formula	symmetry	theory	remark	excess enthalpy over a mechanical mixture of F-43m GaN and F-43m AlN [meV/atom]
CuAu-ordered AlGaN2	-	DFT (PBE)	-	2.258
Al3GaN4	P-43m, cubic	r2SCAN meta-GGA	doubtful: it includes the strain energy of another functional's geometry	-0.205